According to MACE-MPA-0+D3(BJ) (machine-learned potential), a sheet of BiSbSTe2 (+4.5% biaxial strain in its plane) has an energy difference ΔE with respect to the unstrained lattice of 24.25 meV per atom and a mean normal membrane stress (tension positive) of 2.661 N/m. At the rigid-ion Morse (force field) level, MgZn3O4 (Pmm2) (+0.8% uniaxial strain along [100]) shows an energy difference ΔE with respect to the unstrained lattice of 0.217 meV per atom and an axial stress under uniaxial loading (tensile positive) of 0.727 GPa. At the SCAN level, a nanosheet of MoSe2 (+1% uniaxial strain along a shortest lattice vector) shows an energy difference ΔE with respect to the unstrained lattice of 1.110 meV per atom and a uniaxial membrane stress (negative in compression) of 1.084 N/m. According to PET-OMat-S (machine-learned potential), orthorhombic Ni2Ge (Pnma, orthorhombic) (-1% biaxial strain in the (100) plane) has an energy difference ΔE with respect to the unstrained lattice of 1.701 meV per atom and a half-trace of the in-plane stress tensor (compression negative) of -2.270 GPa. According to r2SCAN, KTaO3 (Pm-3m) (+1.6% biaxial strain in the (111) plane) has an energy difference ΔE with respect to the unstrained lattice of 7.297 meV per atom and a half-trace of the in-plane stress tensor (compression negative) of 5.922 GPa. According to PBE+D3(BJ), cubic Cs3Sb (+2.4% biaxial strain in the (110) plane, other dimensions held) has an energy difference ΔE with respect to the unstrained lattice of 4.613 meV per atom and a half-trace of the in-plane stress tensor (compression negative) of 0.587 GPa. At the PET-MAD-S 1.6 (machine-learned potential) level, rhombohedral MoWTaN3 (R3, rhombohedral) (+1.5% biaxial strain in the (0001) plane, other dimensions held) shows an energy difference ΔE with respect to the unstrained lattice of 9.240 meV per atom and a half-trace of the in-plane stress tensor (compression negative) of 9.300 GPa. At the LDA level, a nanosheet of La2GeBr2 (+0.8% biaxial strain in its plane) shows an energy difference ΔE with respect to the unstrained lattice of 0.847 meV per atom and a mean normal membrane stress (tension positive) of 0.593 N/m. At the LDA level, monoclinic HfSiC2 (Cm, monoclinic) (-3% biaxial strain in the (001) plane) shows an energy difference ΔE with respect to the unstrained lattice of 30.59 meV per atom and a half-trace of the in-plane stress tensor (compression negative) of -14.79 GPa. According to PET-OMAD-S (machine-learned potential), monoclinic Zn3Cd3S5Se (Cm, monoclinic) (+1% biaxial strain in the (001) plane) has an energy difference ΔE with respect to the unstrained lattice of 1.453 meV per atom and a half-trace of the in-plane stress tensor (compression negative) of 1.018 GPa. At the MACE-MPA-0 (machine-learned potential) level, orthorhombic AlMg10As (Amm2, orthorhombic) (-2.4% uniaxial strain along [010]) shows an energy difference ΔE with respect to the unstrained lattice of 1.308 meV per atom and an axial stress under uniaxial loading (tensile positive) of -0.882 GPa. At the MACE-MPA-0 (machine-learned potential) level, D0a Ni3Mo (+0.75% shear strain between [010] and [001]) shows an energy difference ΔE with respect to the unstrained lattice of 0.224 meV per atom and a shear stress of 0.802 GPa. At the PBEsol level, monoclinic SiGe2N4 (P2_1/m, monoclinic) (+3% biaxial strain in the (010) plane) shows an energy difference ΔE with respect to the unstrained lattice of 28.48 meV per atom and a half-trace of the in-plane stress tensor (compression negative) of 12.71 GPa. According to PBEsol, GeO2 (C2221) (+2% biaxial strain in the (001) plane) has an energy difference ΔE with respect to the unstrained lattice of 1.867 meV per atom and a half-trace of the in-plane stress tensor (compression negative) of 1.221 GPa. According to Stillinger-Weber (force field), rhombohedral ZnHgSSe (R3m, rhombohedral) (+1.5% biaxial strain in the (0001) plane) has an energy difference ΔE with respect to the unstrained lattice of 4.127 meV per atom and a half-trace of the in-plane stress tensor (compression negative) of 1.829 GPa. At the PBEsol level, orthorhombic SnCdZn3Ag3 (Pmm2, orthorhombic) (-0.8% biaxial strain in the (100) plane) (remark: doubtful) shows an energy difference ΔE with respect to the unstrained lattice of 0.886 meV per atom. According to PET-MAD-S 1.6 (machine-learned potential), orthorhombic PtCoW2P2 (Pmn2_1, orthorhombic) (-1.5% biaxial strain in the (001) plane) has an energy difference ΔE with respect to the unstrained lattice of 6.662 meV per atom and a half-trace of the in-plane stress tensor (compression negative) of -5.349 GPa. At the SevenNet-l3i5 (machine-learned potential) level, trigonal Ta2N (P-3m1, trigonal) (-2.4% uniaxial strain along [0001]) shows an energy difference ΔE with respect to the unstrained lattice of 6.372 meV per atom and an axial stress under uniaxial loading (tensile positive) of -6.301 GPa. According to GFN1-xTB (tight binding), orthorhombic W2SSe3 (Pmn2_1, orthorhombic) (+5.4% shear strain between [100] and [010]) has an energy difference ΔE with respect to the unstrained lattice of 2.483 meV per atom and a shear stress of 0.709 GPa. At the WC level, WO3 (Pm-3m) (+0.8% uniaxial strain along [001]) shows an energy difference ΔE with respect to the unstrained lattice of 1.810 meV per atom and an axial stress under uniaxial loading (tensile positive) of 5.106 GPa. According to RPBE, HfSnS2Se2 (P2/m) (+0.5% biaxial strain in the (100) plane) (remark: doubtful: it includes the strain energy of another functional's geometry) has an energy difference ΔE with respect to the unstrained lattice of -2.353 meV per atom. At the PET-OMat-S+D3(BJ) (machine-learned potential) level, monoclinic SnSSe (Cm, monoclinic) (+2% biaxial strain in the (001) plane) shows an energy difference ΔE with respect to the unstrained lattice of 3.998 meV per atom and a half-trace of the in-plane stress tensor (compression negative) of 1.208 GPa. At the revPBE level, cubic Rh3NdC (Pm-3m, cubic) (+0.75% biaxial strain in the (001) plane) shows an energy difference ΔE with respect to the unstrained lattice of 1.361 meV per atom and a half-trace of the in-plane stress tensor (compression negative) of 1.889 GPa. According to PET-MAD-S 1.6 (machine-learned potential), a nanosheet of GaAl2In3Se4Te2 (+3% uniaxial strain along a shortest lattice vector) has an energy difference ΔE with respect to the unstrained lattice of 5.145 meV per atom and a uniaxial membrane stress (negative in compression) of 1.517 N/m. At the PET-OMAD-S (machine-learned potential) level, tetragonal SnPb3Te4 (P4/mmm, tetragonal) (+2.4% biaxial strain in the (001) plane, other dimensions held) shows an energy difference ΔE with respect to the unstrained lattice of 12.73 meV per atom and a half-trace of the in-plane stress tensor (compression negative) of 2.413 GPa. According to SevenNet-0 (machine-learned potential), L11 PtCo (-1.5% uniaxial strain along [0001]) has an energy difference ΔE with respect to the unstrained lattice of 2.405 meV per atom and an axial stress under uniaxial loading (tensile positive) of -3.700 GPa. At the MEAM (force field) level, 6H-SiC (P63mc) (+1.5% biaxial strain in the (0001) plane) shows an energy difference ΔE with respect to the unstrained lattice of 8.249 meV per atom and a half-trace of the in-plane stress tensor (compression negative) of 8.341 GPa. According to PBE, orthorhombic TiSrO3 (Amm2, orthorhombic) (+2% biaxial strain in the (010) plane, other dimensions held) has an energy difference ΔE with respect to the unstrained lattice of 9.056 meV per atom and a half-trace of the in-plane stress tensor (compression negative) of 5.808 GPa. At the Stillinger-Weber (force field) level, rhombohedral Zn7Se2Te5 (R3m, rhombohedral) (-1.6% biaxial strain in the (0001) plane) shows an energy difference ΔE with respect to the unstrained lattice of 5.879 meV per atom and a half-trace of the in-plane stress tensor (compression negative) of -2.358 GPa. At the EAM (force field) level, monoclinic Cu4NiCo3 (C2, monoclinic) (+0.5% biaxial strain in the (100) plane) shows an energy difference ΔE with respect to the unstrained lattice of 0.516 meV per atom and a half-trace of the in-plane stress tensor (compression negative) of 1.427 GPa. According to PBEsol, orthorhombic ZrGeO4 (Cmmm, orthorhombic) (+3% uniaxial strain along [100]) has an energy difference ΔE with respect to the unstrained lattice of 9.584 meV per atom and an axial stress under uniaxial loading (tensile positive) of 9.408 GPa. At the PBE level, rhombohedral AlGaAsSb (R3m, rhombohedral) (+1% biaxial strain in the (0001) plane) shows an energy difference ΔE with respect to the unstrained lattice of 1.936 meV per atom and a half-trace of the in-plane stress tensor (compression negative) of 1.217 GPa.